DFT results

With PBEsol, we obtain for Al2MnPb2Re (P-4m2, #115) a density of 10.35 g/cm³, a mean distance to the nearest neighbour of 2.665 Å, a lattice constant a of 4.256 Å, a lattice constant c of 6.283 Å and a mean distance from the Pb site to its 10 nearest neighbours of 3.017 Å. Calculations on cuprite copper(I) oxide ((001) in-plane biaxial strain of -1.5%) with PBEsol yield a density of 6.295 g/cm³, a mean distance to the nearest neighbour of 1.831 Å, a shortest distance from O to its first shell of neighbours of 1.831 Å, a longest distance from O to its first shell of neighbours of 1.831 Å and a strain normal to the (001) plane of 2.652 %. In the lab, unstrained Cu2O (cubic, Pn-3m) shows a density of 6 g/cm³. With PBE, we obtain for MgPbS2 (R3m, #160) a density of 4.264 g/cm³, a mean distance to the nearest neighbour of 2.566 Å, a lattice constant a of 4.127 Å, a lattice constant c of 23.42 Å and a mean distance from the Pb site to its 4 nearest neighbours of 2.870 Å. Calculations on CuIr (P-6m2, #187) with PBEsol yield a density of 16.34 g/cm³, a mean distance to the nearest neighbour of 2.626 Å, a lattice constant a of 2.652 Å, a lattice constant c of 4.267 Å and a mean distance from the Ir site to its 12 nearest neighbours of 2.639 Å.